First-principles data

compound, symmetry, case, method, remark, result
monoclinic Y2MgTe4, #12, temp. 600 K, r²SCAN+rVV10, -, lattice thermal conductivity along the a axis 0.96 W/m-K; κ_lat (b axis) 1.4 W/m-K; LTC along the c-axis 1.1 W/m-K
tetragonal MgZnGeO4, #91, temp. 300 K, r²SCAN, -, lattice component of thermal conductivity (κl) 12 W/m-K; κ_lat without phonon-isotope scattering 13 W/m-K; phonon thermal conductivity for a grain size of 100 nm 5.5 W/m-K; lattice component of thermal diffusivity 4.1 mm²/s; isochoric volumetric heat capacity 3.02 MJ/(m³ K); specific-heat-weighted anharmonic phonon linewidth in percent of frequency 1.6
monoclinic La2ScRhO6, #14, temp. 600 K, r²SCAN, -, lattice thermal conductivity along the a axis 2.6 W/m-K; κ_lat (b axis) 2.4 W/m-K; LTC along the c-axis 2.6 W/m-K
monoclinic YScW2N6, #15, temp. 300 K, r²SCAN, -, lattice thermal conductivity along the a axis 8.1 W/m-K; κ_lat (b axis) 5.7 W/m-K; LTC along the c-axis 11 W/m-K
pyrochlore Tl2Mn2O7, -, temp. 600 K, r²SCAN+U, -, lattice component of thermal conductivity (κl) 2.0 W/m-K; κ_lat without phonon-isotope scattering 2.0 W/m-K; phonon thermal conductivity for a grain size of 100 nm 1.8 W/m-K; lattice component of thermal diffusivity 0.57 mm²/s; isochoric volumetric heat capacity 3.47 MJ/(m³ K); specific-heat-weighted anharmonic phonon linewidth in percent of frequency 7.0
ilmenite-type CuVO3, #148, temp. 300 K, r²SCAN, -, lattice thermal conductivity along the a axis 4.8 W/m-K; κ_lat (b axis) 4.8 W/m-K; LTC along the c-axis 2.8 W/m-K
CrB-type YSi, Cmcm, at 600 K, r²SCAN, "metallic, and in good metals electrons carry most of the heat; by r2SCAN, their part is 31 W/(m K) at 300 K; the lattice part leaves out scattering by electrons, so may be too high", lattice thermal conductivity along the a axis 10 W/m-K; κ_lat (b axis) 7.3 W/m-K; LTC along the c-axis 9.7 W/m-K
trigonal Ba3SeS2, #164, temp. 300 K, r²SCAN+rVV10, -, lattice thermal conductivity along the a axis 4.7 W/m-K; κ_lat (b axis) 4.7 W/m-K; LTC along the c-axis 5.2 W/m-K
rhombohedral Ge4TeSe3, #160, temp. 300 K, r²SCAN+rVV10, -, lattice component of thermal conductivity (κl) 2.2 W/m-K; κ_lat without phonon-isotope scattering 2.2 W/m-K; phonon thermal conductivity for a grain size of 100 nm 1.9 W/m-K; lattice component of thermal diffusivity 1.3 mm²/s; isochoric volumetric heat capacity 1.65 MJ/(m³ K); specific-heat-weighted anharmonic phonon linewidth in percent of frequency 2.8
triclinic La6CrGe2S14, #1, temp. 300 K, r²SCAN, -, lattice component of thermal conductivity (κl) 1.5 W/m-K; κ_lat without phonon-isotope scattering 1.5 W/m-K; phonon thermal conductivity for a grain size of 100 nm 1.0 W/m-K; lattice component of thermal diffusivity 0.92 mm²/s; isochoric volumetric heat capacity 1.60 MJ/(m³ K); specific-heat-weighted anharmonic phonon linewidth in percent of frequency 2.9
gamma-Na2BeF4, Pnma, at 300 K, r²SCAN, -, lattice component of thermal conductivity (κl) 2.6 W/m-K; κ_lat without phonon-isotope scattering 2.6 W/m-K; phonon thermal conductivity for a grain size of 100 nm 2.3 W/m-K; lattice component of thermal diffusivity 0.97 mm²/s; isochoric volumetric heat capacity 2.68 MJ/(m³ K); specific-heat-weighted anharmonic phonon linewidth in percent of frequency 4.2
Zr2Pd2InBi, I-42d, at 300 K, r²SCAN, -, lattice component of thermal conductivity (κl) 7.6 W/m-K; κ_lat without phonon-isotope scattering 7.7 W/m-K; phonon thermal conductivity for a grain size of 100 nm 3.7 W/m-K; lattice component of thermal diffusivity 4.2 mm²/s; isochoric volumetric heat capacity 1.80 MJ/(m³ K); specific-heat-weighted anharmonic phonon linewidth in percent of frequency 0.63